DFT results

According to BEEF-vdW, a neutral missing Ga atom (5-fold site) in barium gallium silicide BaGa₃Si in I4mm, No. 107 (45-atom cell, from the pure elements) (remark: doubtful: it includes the strain energy of another functional's geometry) has a formation enthalpy of 0.9 eV.

At the MACE-MPA-0 (machine-learned potential) level, the (1 1 0) face of Ag₇Cu₃ intermetallic in P4/mmm, No. 123 (8.1 Å film) shows a surface energy per unit area of 0.9 J/m^2.